H–N bond scission of NH* to H* + N* over the Si termination of NiSi2(111); harmonic transition-state theory on RPBE//rev-vdW-DF2; log10 of the forward rate constant in s⁻¹ at 200 °C 1.7; log10 of the forward rate constant in s⁻¹ at 300 °C 3.7; log10 of the forward rate constant in s⁻¹ at 400 °C 5.1; log10 of the reverse rate constant in s⁻¹ at 300 °C, per site at unit coverages 8.5
diamond cubic silicon [Fd-3m, No. 227], complex formed by a B substitutional and Cr at an interstitial site, charge +1, spin 2, about Cs symmetry, nucleus: Si with 1 B at 2.09 Å and 3 Si at 2.39 Å, 4.32 Å from the atom with the most spin; PBEsol on HSE06 geometries; spin-up minus spin-down electron count in the atom's Voronoi cell 0.015 electrons
a-InGaZnO (In:Ga:Zn = 1:1:4), O atom (bonded to 1 Ga and 3 Zn; 3.64 Å from the defect) at an O vacancy (charge +2; the missing O was bonded to 1 Ga and 3 Zn; nearest metals Zn at 2.2 Å, Zn at 2.4 Å, Ga at 2.4 Å, Zn at 2.6 Å and Ga at 3.1 Å); r²SCAN (remark: such values missed their lab check; a learned potential made the glass); electric quadrupole coupling constant C_Q of the O-17 nucleus 1.67 MHz; EFG asymmetry parameter η 0.61
non-crystalline SiO2 with 4.1 surface OH groups per square nanometer, reaction [C2H3O2]* + Ru(acac)3 → acac* + [C2H3O2]Ru(acac)2 (Ru(acac)3 = tris(acetylacetonato)ruthenium) at a full inhibitor layer of acetic acid (bound by AcOH + OH* → C2H3O2* + H2O; 3.4 per nm²), A = 1.45 nm², P = 10 Pa; transition-state theory on HSE06-D3(BJ)//r2SCAN+rVV10 (remark: not checked against measurements; crowded by its periodic images; from a constrained structure, not a true saddle; one patch of a glass that a learned potential made; the slab has a lower form; with estimated vibrations); base-10 logarithm of the per-site net rate in s⁻¹ at 150 °C, assuming no competing reactions -22.2; base-10 logarithm of the per-site net rate in s⁻¹ at 250 °C, assuming no competing reactions -18.9; base-10 logarithm of the per-site net rate in s⁻¹ at 350 °C, assuming no competing reactions -16.6
perovskite-type SrTiO3/CaTiO3 superlattice with (111) interfaces, 1/3 periodicity in cation planes, stress-free cell, space group P21, pseudocubic frame with a ≤ b ≤ c; PBEsol (remark: not checked against measurements; functionals disagree on how polar it is; omits the quantum motion that keeps real SrTiO3 non-polar); average polar displacement of Ti along a 0.000 Å; mean Ti polar displacement ⟨ub⟩ 0.035 Å; avg. Ti polar shift ∥ c 0.035 Å
Al2SiO5 (amorphous), one triplet O2 molecule, one cell's permeation bottleneck, inside a 4 Al/2 Si/6 O ring, center 1.46 Å from the nearest original glass atom position, tightest contact 2.38 Å from O to O; r2SCAN on r2SCAN+rVV10 geometries (remark: not checked against measurements; a learned potential made the glass; the search can miss sites where the gas takes an electron or reacts); bottleneck energy of the easiest permeation path through the glass, relative to the permeant in vacuum 2.69 eV; ETS − E_min for diffusion (TS: highest point of the easiest path through the glass, min: lowest-energy site) 2.50 eV
bare, unpassivated amorphous InGaZnO4, O atom (bonded to Mo) of intact adsorbed MoO2Cl2, adsorbate coverage of 0.86 per nm²; r2SCAN ΔSCF on r2SCAN+rVV10 geometries (remark: not checked against measurements; one small patch, and a learned potential made the glass; partly dissociated, with a bond stretched by over 18%; at best metastable, as a reacted form is lower; less sure, as electrons probably drifted into a level that the hole pulls down); O 1s binding energy shift relative to O bonded to Mo in gas-phase MoO2Cl2 -1.13 eV; electronic relaxation part of the oxygen 1s XPS shift, referenced to O attached to Mo in MoO2Cl2 vapour -1.51 eV
amorphous Ga-Zn-O with Ga:Zn = 5:1, O atom (bonded to 3 Ga; 3.63 Å from the defect) at an O vacancy (charge 0; the missing O was bonded to 3 Ga; nearest metals Ga at 1.5 Å, Ga at 1.9 Å, Ga at 2.5 Å, Ga at 3.1 Å and Ga at 3.5 Å); LAK on r2SCAN geometries (remark: such values missed their lab check; a learned potential made the glass); electric quadrupole coupling constant C_Q of the O-17 nucleus 4.93 MHz
gas-phase dissociation SiMe3(StBu)⁺ → SiMe2(StBu) + CH3⁺; ωB97M-V//ωB97X-D3(BJ) (remark: not checked against measurements); E_diss at 0 K 5.51 eV
(0001)-oriented α-Al2O3 with its surface hydroxylated to 15.3 bridging OH per nm², Cl atom (in C3H7Cl2Si; bonded to Si; accepting an H bond from O; one of 2 alike) of the adsorbed product of the step O-H* + Si(nPr)Cl3 → O-Si(nPr)Cl2* + HCl, adsorbate coverage of 0.73 per nm²; PBEsol ΔSCF on r2SCAN+rVV10 geometries (remark: its lab check passed, but had no case like this; the product may have lower forms); Cl 2p3/2 binding energy (referenced to the vacuum level of the adsorbate-free surface, calibrated to one measured line) 203.92 eV
HBr on an unsupported h-BN monolayer, molecular adsorption, coverage 0.74 nm⁻²; r2SCAN+rVV10; net Bader charge of the adsorbate -0.04 e; change in vacuum level on adsorption 0.36 eV
AlH(dmap) adsorbed on Cu(111), dmap: 1-dimethylamino-2-propoxide; rev-vdW-DF2; minimum adsorbate–surface Al–Cu distance 2.45 Å; minimum adsorbate–surface H–Cu distance 1.64 Å; d_max(C-C) within the adsorbate 1.53 Å; Al–O bond length in the adsorbate 1.75 Å; C–O bond length in the adsorbate 1.41 Å; Al–N bond length in the adsorbate 2.09 Å
clean TiN (100) facet, reaction [C6H6N]* + MoCl5 → Cl* + [C6H6N]MoCl4 at a full inhibitor layer of aniline (bound by aniline → C6H6N* + ½ H2; 4.5 per nm²), 1.78 nm² supercell; optB88-vdW//r2SCAN+rVV10 (remark: not checked against measurements; other bonds change too); reaction energy to the fully separated products, referenced to the separated reactants -0.24 eV
interfacial W in the Mo(110)/Ti-TiN(111) coincidence interface (Ti-terminated TiN), 0.98 nm² of interface per solute atom, surface cell ratio 14:13, relative rotation 0.8°, residual TiN strain 0.2% / -2.7%; r²SCAN (remark: not checked against measurements; an idealized interface, with no sites tried inside the TiN); solute segregation energy to the free Mo fracture surface relative to a substitutional site in bulk Mo (negative if bound) 0.01 eV
reaction Cu(hfac)2* → Cu(CF3C(O)CC(CF3)O)(hfac)* + H* on Al-terminated θ-CuAl2(001) precovered with 0.5 hfac per nm², 1.83 nm² cell, hfac: hexafluoroacetylacetonate; optB88-vdW//rev-vdW-DF2 (remark: the same calculation in rev-vdW-DF2 missed its lab check on clean surfaces' barriers; an adsorbed state may be short-lived; it may split as it lands; the surface itself rearranges); forward activation barrier from the adsorbed reactant 2.43 eV
scission of surface-bound CH3OH into surface-bound CH3 and OH on the Al/Sc termination of Al3Sc(111); rev-vdW-DF2; length of the breaking C-O bond in the transition state 2.02 Å; magnitude of the imaginary vibrational wavenumber at the saddle point, slab kept rigid 496 cm⁻¹; net Bader charge of the adsorbate at the transition state -0.58 e; E_ZPE(TS) − E_ZPE(IS) -0.14 eV
defect-free O site near the all-amorphous interface of HfO2 on InGaZn4O7, 2.0 Å into the amorphous InGaZn4O7 from interface 2, total charge +1, reaction: O-H → H on another O, sought towards the channel's middle; HISS (remark: one path at one site in one model; not checked against measurements); ETS − EFS 1.24 eV
electron-attachment-induced cleavage of vapor-phase IrCl(OH) into neutral Ir(OH) and the atomic chlorine anion; r2SCAN-D4//ωB97X-D3(BJ) (remark: not checked against measurements); Eth (thermochemical, 0 K) 0.63 eV
c(4×4)β reconstruction of clean GaAs(001), reaction PH3(g) → PH2* + H* (dissociative adsorption) at the two atoms of one dimer (bare As and bare As), mid-block dimer, 1.28 nm² periodic cell; HSE06-D3(BJ)//r2SCAN+rVV10 (remark: not checked against measurements; other bonds change too); product energy referenced to the separated reactants 0.97 eV
pristine Ru(0001), surface Ru atom (bonded to 9 Ru, and to 2 C and Mo of the adsorbate; 0.2 Å above the adsorbate-free surface's top heavy atom; one of 2 alike) beside intact adsorbed Mo(C6H6)2, adsorbate coverage of 0.99 per nm²; PBEsol ΔSCF on r2SCAN+rVV10 geometries (remark: its lab check passed, but had no case like this; partly dissociated, with a bond stretched by over 18%; at best metastable, as a reacted form is lower); ruthenium 3d5/2 electron binding energy below the Fermi level after calibration against a single experimental peak 279.87 eV; Ru 3d5/2 relative binding energy (substrate line set to zero) -0.12 eV
ordered Mg0.75Cd0.25Te [P-43m, No. 215], Cd-site Mn, chemically ordered alloy; r2SCAN+rVV10; unpaired electron count at charge 0 5; Mn site-projected magnetic moment inside the PAW augmentation sphere, defect charge 0 4.40 μ_B
CHNH* → CNH* + H* on the Si-terminated tetragonal WSi2(112) surface; harmonic transition-state theory on RPBE//rev-vdW-DF2 (remark: the surface itself rearranges; the barrier may be too low, as DFT didn't follow the whole path); log10 of the forward rate constant in s⁻¹ at 200 °C 1.9; log10 of the forward rate constant in s⁻¹ at 300 °C 3.8; log10 of the forward rate constant in s⁻¹ at 400 °C 5.1; log10 of the reverse rate constant in s⁻¹ at 300 °C, per site at unit coverages 4.4
gaseous (tert-butyl)phosphine (PH2(tBu)), C atom (bonded to 3 H and C; one of 3 alike), free gas-phase molecule; RPBE ΔSCF on r2SCAN+rVV10 geometries; C 1s core ionization energy (vacuum-level reference, calibrated using one measured peak) 290.49 eV; C 1s chemical shift referenced to the carbon atom bonded to 4 H in the free CH4 molecule -0.35 eV
Mg–Sb pair (neutral atoms, isolated), state: lowest found, energy reference: free atoms; scalar-relativistic LDA (remark: not checked against measurements); interaction energy ΔE_int at 1.2 Å 44.76 eV; interaction energy ΔE_int at 1.3 Å 30.67 eV; interaction energy ΔE_int at 1.4 Å 21.38 eV; interaction energy ΔE_int at 1.5 Å 14.99 eV; interaction energy ΔE_int at 1.6 Å 10.29 eV; interaction energy ΔE_int at 1.8 Å 4.354 eV
decomposition of adsorbed CH3CO to adsorbed CH3 and adsorbed CO on the Rh(211) surface; harmonic transition-state theory on RPBE//rev-vdW-DF2; log10 of the forward rate constant in s⁻¹ at 200 °C 4.3; log10 of the forward rate constant in s⁻¹ at 300 °C 5.8; log10 of the forward rate constant in s⁻¹ at 400 °C 6.9; log10 of the reverse rate constant in s⁻¹ at 300 °C, per site at unit coverages -0.1
S substituting for Mo at the coincidence interface of tetragonal MoSi2(110) with bcc Ta(110), one solute atom per 1.06 nm², matched at 3:7 surface cells, rotated by 24.7°, Ta strained by 1.4% and -3.1%; r²SCAN (remark: not checked against measurements; an idealized interface, with no sites tried inside the Ta; the conductor would break within itself first); EFS^seg, bulk MoSi2 substitutional site to MoSi2 fracture surface (negative if bound) -6.57 eV
decomposition of adsorbed CH2CO to adsorbed CH2 and adsorbed CO on the W(110) surface; rev-vdW-DF2; length of the breaking C-C bond at the TS 1.86 Å; magnitude of the imaginary vibrational wavenumber at the saddle point, slab kept rigid 331 cm⁻¹; net Bader charge of the adsorbate at the transition state -1.36 e; E_ZPE(TS) − E_ZPE(IS) -0.09 eV
the gas-phase dissociative electron attachment e⁻ + BCl(NEt2) → BCl + NEt2⁻; PBE0-D3(BJ)//ωB97X-D3(BJ) (remark: not checked against measurements); Eth (thermochemical, 0 K) 3.27 eV
tin-doped ZrO2 in the polar Pca2_1 phase, Sn on 18.8% of cation sites, fully relaxed, one Zr26Sn6O64 SQS, uniform shift-across (SA) switching path through Pbcm, O passing through the cation planes; r²SCAN (remark: not checked against measurements); barrier height for polarization switching 149.7 meV per formula unit; energy of the switched state relative to the initial state, with the dopant sites unchanged 1.6 meV per formula unit; spontaneous polarization Ps (half the switched charge along c) 79.9 μC/cm2
freestanding (011)-oriented HfO2 thin film 8 cation layers thick, cut from the ferroelectric orthorhombic Pca2_1 phase, polarization along c, 1 Cl⁻ adsorbed on the positive surface and 1 H⁺ on the negative surface per 37 Å² cell; one-shot HSE06 on r2SCAN+rVV10 orbitals and geometries (remark: not checked against measurements); γ_surf (mean of both faces, relative to the crystal and free HCl at 0 K) 1.05 J/m²; total energy referenced to the bulk monoclinic (P21/c) crystal and isolated HCl molecules at T = 0 K 375.3 meV per cation; bulk energy of the parent phase with respect to monoclinic P21/c bulk 71.9 meV per cation
aqueous cleavage of the Si-O bond of Si(OH)3-OH by HO2⁻ (keeping its O-O bond), plus 3 explicit H2O, etchant conc. 1 M, proceeding associatively; DLPNO-CCSD(T)/CBS//B3LYP-D4 plus ωB97M-V/SMD solvation (remark: this method missed its lab check); reactant-complex free energy at 25 °C, referenced to the free reactants -8.3 kJ/mol; ΔG‡(TS1) vs. separated reactants (Si–O formation, 25 °C) 30.1 kJ/mol; ΔGIM relative to the sum of the isolated reactants (adduct intermediate, T = 25 °C) 9.6 kJ/mol; Gibbs free energy ΔG at 25 °C of the second transition state, in which the Si–O bond breaks and H is transferred, referenced to infinitely separated reactants 51.3 kJ/mol; G_rel of the product complex (25 °C, reference: infinitely separated reactants) 3.0 kJ/mol
β-silicon carbide, Si-site Pb, electrically neutral, 1x10^20 defects/cc; PBEsol (partly with r2SCAN force constants) + T-matrix and Boltzmann transport (remark: the same calculation in r2SCAN missed its lab check; from a small supercell, whose images affect the defect strongly); 300 K lattice thermal conductivity with phonon MFPs boundary-limited to 20 nm 30.8 W/m·K; 300 K lattice thermal conductivity with phonon MFPs boundary-limited to 100 nm 69.2 W/m·K; 300 K lattice thermal conductivity with phonon MFPs boundary-limited to 1000 nm 106 W/m·K